Calculated properties

formula	symmetry	case	method	remark	result
tetragonal HfCoSi	I4/mmm	(100) face, film 5.5 angstroms in thickness	mBEEF	-	average DOS within approximately ±0.2 eV of the Fermi level 0.603 states/eV per atom
tetragonal Ag5Ga4	I4/mmm	-	AM05	-	average DOS within approximately ±0.2 eV of the Fermi level 0.300 states/eV per atom
tetragonal Zr2Co2Au	P4/mbm	-	DFT (r2SCAN)	-	average DOS within approximately ±0.2 eV of the Fermi level 0.916 states/eV per atom
Fe3Pt2Pd	-	thin (101)-oriented layer, thickness ≈ 10 Å, indexed as {301} in the underlying tetragonal cell	DFT (r2SCAN)	-	average DOS within approximately ±0.2 eV of the Fermi level 0.609 states/eV per atom; spin polarization near EF -49.76 %; highest spin moment of any atom 3.347 μB
LaRuIn	P-62m	-	r2SCAN+SOC	-	average DOS within approximately ±0.2 eV of the Fermi level 0.692 states/eV per atom
monoclinic Ba2Sr6Ca	C2/m	(100) face, film 18.7 angstroms in thickness	DFT (LDA)	-	average DOS within approximately ±0.2 eV of the Fermi level 1.300 states/eV per atom
hexagonal Ti2PBi	P6_3/mmc	(11-20) face, film 5.4 angstroms in thickness	DFT (r2SCAN)	-	average DOS within approximately ±0.2 eV of the Fermi level 0.373 states/eV per atom
tetragonal Sc2RuIn	P4/mmm	(110) face, film 9.2 angstroms in thickness	DFT (PBEsol)	-	average DOS within approximately ±0.2 eV of the Fermi level 0.773 states/eV per atom
orthorhombic Zr2Ti3N5	Immm	(010) face, film 4.4 angstroms in thickness	SG4	doubtful	average DOS within approximately ±0.2 eV of the Fermi level 0.495 states/eV per atom
orthorhombic Sn3Si6C	Imm2	(100) face, film 7.8 angstroms in thickness	hybrid DFT (HSE06)	-	average DOS within approximately ±0.2 eV of the Fermi level 0.134 states/eV per atom
NbCoP	P-62m	(10-10) surface, 15.6 Å film	HISS	-	average DOS within approximately ±0.2 eV of the Fermi level 0.519 states/eV per atom
hexagonal Hf4AlC2Se	P-6m2	-	DFT (PBEsol)	-	average DOS within approximately ±0.2 eV of the Fermi level 0.197 states/eV per atom; isotropic shear modulus μ (Hill approximation) 118.7 GPa; VRH Young's modulus 283.8 GPa; C11 310.8 GPa; C12 71.34 GPa; C13 86.53 GPa
tetragonal Ru2CoNi2Al5	P4mm	-	OFR2	-	average DOS within approximately ±0.2 eV of the Fermi level 0.389 states/eV per atom
ErCu2In	Fm-3m	(110) surface, 6.9 Å film	DFT (PBEsol)	-	average DOS within approximately ±0.2 eV of the Fermi level 2.233 states/eV per atom; spin polarization near EF -76.93 %; highest spin moment of any atom 2.538 μB
rhombohedral Ti4Ru	R-3m	(11-20) face, film 4.4 angstroms in thickness	DFT (PBEsol)	-	average DOS within approximately ±0.2 eV of the Fermi level 1.663 states/eV per atom
tetragonal BaMgPtGe2	I-4m2	(100) face, film 8.8 angstroms in thickness	r2SCAN+SOC	-	average DOS within approximately ±0.2 eV of the Fermi level 0.477 states/eV per atom